{"compound": "zinc-blende gallium monoarsenide", "space_group": "F-43m", "system": "(C_{As}–V_{As}) defect complex, -1 charge state, S = 1/2, symmetry close to C1", "method": "HSE06", "remark": "this charge is never the stable one", "sum of As atomic spin populations [electrons]": 0.33, "sum of C atomic spin populations [electrons]": 0.00, "sum of Ga atomic spin populations [electrons]": 0.67}